## CoNi2Cu2 in R-3m
revPBE results
electronic density of states near the Fermi level (within about 0.2 eV): 1.012 states/eV per atom
spin polarization around the Fermi energy: -66.22 %
largest local spin magnetic moment μ_spin: 1.770 μB

## NiAs-type NiTe
PBE results
electronic density of states near the Fermi level (within about 0.2 eV): 0.595 states/eV per atom
mean carrier speed at the Fermi energy: 4.914 10⁵ m/s

## CuZnO2 in P3m1, at 12 gigapascals
PBE+D4 results
electronic density of states near the Fermi level (within about 0.2 eV): 0.602 states/eV per atom
mean carrier speed at the Fermi energy: 2.346 10⁵ m/s

## Nb2S3Se, sheet
PBEsol+SOC results
electronic density of states near the Fermi level (within about 0.2 eV): 0.788 states/eV per atom

## HfMoN2 in P-6m2, +1.5% biaxial strain in the (0001) plane
PBEsol results
electronic density of states near the Fermi level (within about 0.2 eV): 0.633 states/eV per atom
mean carrier speed at the Fermi energy: 3.060 10⁵ m/s
energy relative to the unstrained structure: 7.176 meV per atom
mean in-plane normal stress in the tension-positive convention: 7.504 GPa

## TiPdZn2 in P4/mmm, (100) plane strained biaxially by +1.6%, remaining dimensions unchanged
PBE results
electronic density of states near the Fermi level (within about 0.2 eV): 0.827 states/eV per atom
mean carrier speed at the Fermi energy: 3.416 10⁵ m/s

## L12 Ni3Ge, at 4 gigapascals
PBEsol results
remark: doubtful
electronic density of states near the Fermi level (within about 0.2 eV): 0.465 states/eV per atom

## Ga4PAsSb2 in R3m
LDA results
electronic density of states near the Fermi level (within about 0.2 eV): 0.034 states/eV per atom

## tetragonal perovskite SrRuO3 in I4/mcm, -1.6% isotropic strain within the (100) plane
PBE results
electronic density of states near the Fermi level (within about 0.2 eV): 0.480 states/eV per atom
spin polarization around the Fermi energy: -27.65 %
largest local spin magnetic moment μ_spin: 0.944 μB
energy relative to the unstrained structure: 5.935 meV per atom
mean in-plane normal stress in the tension-positive convention: -4.723 GPa
experiment: unstrained SrRuO3 (perovskite, Pnma): ordered moment = 1.4 μB (for Ru, neutron diffraction)

## WSiC2 in P3m1
PBE results
electronic density of states near the Fermi level (within about 0.2 eV): 0.349 states/eV per atom

## PtNiSi in F-43m
LDA results
electronic density of states near the Fermi level (within about 0.2 eV): 0.582 states/eV per atom
mean carrier speed at the Fermi energy: 6.895 10⁵ m/s

## FeRhNiAl in Pmmm
PBEsol results
electronic density of states near the Fermi level (within about 0.2 eV): 0.954 states/eV per atom
mean carrier speed at the Fermi energy: 2.522 10⁵ m/s
spin polarization around the Fermi energy: -68.90 %
largest local spin magnetic moment μ_spin: 2.816 μB

## Cs2Ba3Sr3 in R3m, +2% uniaxial strain along [0001]
PBE results
electronic density of states near the Fermi level (within about 0.2 eV): 1.659 states/eV per atom
energy relative to the unstrained structure: 1.085 meV per atom
tension-positive uniaxial stress: 0.308 GPa

## Al2B2N3Sb in P3m1, at 20 gigapascals
RPBE results
electronic density of states near the Fermi level (within about 0.2 eV): 0.142 states/eV per atom

## delta′-NbN
PBE results
electronic density of states near the Fermi level (within about 0.2 eV): 0.199 states/eV per atom
mean carrier speed at the Fermi energy: 4.723 10⁵ m/s

## Hg2STe in R3m
PBE results
electronic density of states near the Fermi level (within about 0.2 eV): 0.074 states/eV per atom
G_VRH: 12.00 GPa
E_VRH: 32.68 GPa
elastic stiffness constant C11: 59.32 GPa
elastic stiffness constant C12: 29.22 GPa
elastic stiffness constant C13: 27.23 GPa

## CoPbH3 in Cmcm, +2.4% biaxial strain in the (010) plane
r²SCAN+rVV10 results
electronic density of states near the Fermi level (within about 0.2 eV): 0.438 states/eV per atom
energy relative to the unstrained structure: 5.644 meV per atom
mean in-plane normal stress in the tension-positive convention: 3.441 GPa

## Zr3AlN in Cmcm
LAK results
electronic density of states near the Fermi level (within about 0.2 eV): 0.493 states/eV per atom

## B27 TiSi, (001) plane strained biaxially by +2.25%, remaining dimensions unchanged
PBE results
electronic density of states near the Fermi level (within about 0.2 eV): 0.330 states/eV per atom
energy relative to the unstrained structure: 13.99 meV per atom
mean in-plane normal stress in the tension-positive convention: 7.112 GPa

## SnGe3 in P6_3mc
LAK results
remark: doubtful
electronic density of states near the Fermi level (within about 0.2 eV): 0.028 states/eV per atom

## rock salt LaO
PBEsol results
electronic density of states near the Fermi level (within about 0.2 eV): 0.487 states/eV per atom
mean carrier speed at the Fermi energy: 7.209 10⁵ m/s
G_VRH: 70.38 GPa
E_VRH: 181.0 GPa
elastic stiffness constant C11: 281.9 GPa
elastic stiffness constant C12: 70.10 GPa

## TaSSe in R3m
r²SCAN+D3(BJ) results
remark: doubtful
electronic density of states near the Fermi level (within about 0.2 eV): 0.747 states/eV per atom

## AuCu3-type YIn3
WC results
electronic density of states near the Fermi level (within about 0.2 eV): 0.466 states/eV per atom

## SrPbNb2O6 in P4/mmm, +2% strain applied along the [001] axis
r²SCAN+rVV10 results
electronic density of states near the Fermi level (within about 0.2 eV): 0.318 states/eV per atom